wurtzite GaN (P63mc), complex of a tin atom occupying a gallium lattice site and a gallium monovacancy, charge -1, spin 1/2, about C1 symmetry, nucleus: Ga with 4 N at 1.92 to 1.95 Å, 1.93 Å from the atom with the most spin by DD-PBE0 on HSE06 geometries → quadrupole coupling eQVzz/h of ⁶⁹Ga -14.1 MHz, net spin on the atom (in its Voronoi cell) -0.002 electrons
β-Ga2O3, complex of a carbon atom occupying an oxygen lattice site and a fluorine atom occupying an oxygen lattice site, charge 0, spin 1/2, on the O site with 3 Ga at a mean 1.91 Å and the O site with 3 Ga at a mean 1.87 Å, about C1 symmetry, nucleus: Ga with 3 O at 1.87 to 1.91 Å and 1 C at 1.89 Å, 1.89 Å from the atom with the most spin by r2SCAN on HSE06 geometries (remark: this charge is never the stable one) → quadrupole coupling eQVzz/h of ⁶⁹Ga -41.2 MHz, net spin on the atom (in its Voronoi cell) 0.010 electrons
monoclinic GaInO4Zn (P2/m), complex of an aluminum atom occupying a zinc lattice site and interstitial oxygen, Ga and Zn ordered in rows, charge 0, spin 1/2, about C1 symmetry, nucleus: Ga with 4 O at 1.82 to 1.91 Å, 3.43 Å from the atom with the most spin by HSE06 (remark: this charge is never the stable one) → quadrupole coupling eQVzz/h of ⁶⁹Ga -31.9 MHz, field-gradient asymmetry η 0.18, net spin on the atom (in its Voronoi cell) -0.001 electrons, net s spin on the atom (in its PAW sphere) -0.002 electrons, net p spin on the atom (in its PAW sphere) -0.002 electrons, net d spin on the atom (in its PAW sphere) 0.005 electrons